{"formula": "wurtzite AgBr", "xc": "PBEsol", "lowest optical phonon at the zone centre (negative if imaginary) [cm⁻¹]": 16.76}
{"formula": "BiSbSe2Te", "case": "two-dimensional structure", "xc": "PBEsol", "lowest optical phonon at the zone centre (negative if imaginary) [cm⁻¹]": 46.80}
{"formula": "Al3Ga2InSb6", "sg": "Pm, no. 6", "xc": "PET-OMat-S+D3(BJ) (machine-learned potential)", "lowest optical phonon at the zone centre (negative if imaginary) [cm⁻¹]": 34.25}
{"formula": "Cu2O", "sg": "Pn-3m", "case": "+1.5% uniaxial strain along [001]", "xc": "MACE-MPA-0+D3(BJ) (machine-learned potential)", "lowest optical phonon at the zone centre (negative if imaginary) [cm⁻¹]": 49.31}
{"formula": "ZnPb2Se3", "sg": "Immm, no. 71", "xc": "PET-OMat-S (machine-learned potential)", "lowest optical phonon at the zone centre (negative if imaginary) [cm⁻¹]": -102.8}
{"formula": "InSbSe2Te", "sg": "R3m", "xc": "MACE-MPA-0+D3(BJ) (machine-learned potential)", "lowest optical phonon at the zone centre (negative if imaginary) [cm⁻¹]": 42.87}
{"formula": "BaMgFeH6", "sg": "F-43m", "xc": "SevenNet-0 (machine-learned potential)", "lowest optical phonon at the zone centre (negative if imaginary) [cm⁻¹]": -587.3}
{"formula": "HfGeO4", "sg": "Cmmm, no. 65", "case": "strained +5.4% in shear between [001] and [100]", "xc": "BLYP", "lowest optical phonon at the zone centre (negative if imaginary) [cm⁻¹]": 134.2}